DFT results

| compound | case | theory | remark | quadrupolar coupling C_Q(²H) [MHz] | EFG asymmetry parameter η |
|---|---|---|---|---|---|
| low-density a-InGaZnO₄ (ρ = 5.53 g/cm³) | H atom (of a hydroxyl; nearest O at 0.967 and 2.50 Å; its O has Zn at 2.05 Å (which has 4 O), In at 2.12 Å (5 O)) at interstitial H (charge +1; as a hydroxyl; nearest metals In at 2.5 Å, Zn at 2.6 Å, Zn at 2.8 Å, Ga at 2.9 Å and Zn at 3.2 Å) | r2SCAN | such values missed their lab check, which had only other elements; a learned potential made the glass | 0.303 | 0.04 |